amorphous HfO2 with 6.7 OH per nm², Hf(NO3)4 adsorbed on a full inhibitor layer of aniline (bound by aniline + OH* → C6H6N* + H2O; 4.2 per nm²), 1.19 nm² cell; rev-vdW-DF2//r2SCAN+rVV10 (remark: not checked against measurements; one patch of a glass that a learned potential made); molecular adsorption energy (negative if bound): -0.44 eV